Computed values

TASK on r2SCAN+rVV10 geometries predicts that a short-circuited capacitor of tetragonal P4mm PbTiO<sub>3</sub>(001) with TiN(001) electrodes (16 cation planes thick, ending in TiO2 below and PbO above, rock-salt TiN strained to fit the film, abrupt single-domain model, polarized away from the top interface) (remark: not checked against measurements; the electrode is strained by up to 8.1%; sensitive to the k-mesh; carriers spilled into the film in r2SCAN+rVV10, so barriers and fields reflect a pinned band edge, not the interface) has an out-of-plane internal field E<sub>int</sub> in the film (positive if parallel to the polarization) of -0.5 MV/cm.
optB88-vdW//r2SCAN+rVV10 predicts that the reaction RuCp2 → Ru(C5H5)* + C5H5* (RuCp2 = bis(cyclopentadienyl)ruthenium) on Ru(0001), with a quarter layer of O in hcp hollows (2×2) (1.01 nm² cell) (remark: not checked against measurements) has a reaction energy with the products still adsorbed and the surface annealed, referenced to the separated reactants of -1.22 eV.